DFT results

Within HSE06 ΔSCF on r²SCAN+rVV10 geometries, a C atom (in CH2O; bonded to 2 H and O, and to O of the surface) of reacted HCHO (inserted into a surface Si-O bond) on amorphous SiO<sub>2</sub> with 4.1 OH groups/nm² (surface coverage 0.69 nm⁻²) (remark: not checked against measurements; one small patch, and a learned potential made the glass; the surface is metastable, as it has a lower form; other products may be lower) is found to have a C 1s core-electron binding energy shift (ΔCEBE) relative to C attached to 2 H and O in an isolated HCHO molecule of -0.20 eV. Within PBEsol ΔSCF on r²SCAN+rVV10 geometries, a C atom (bonded to 3 H and N) of intact adsorbed MeNH2 on bare (0001)-oriented ruthenium surface (surface coverage 0.99 nm⁻²) (remark: not checked against measurements) is found to have a core-level C 1s binding-energy shift (relative to C bonded to 3 H and N in gaseous MeNH2, after adding the adsorbate-free surface's work function) of -0.89 eV.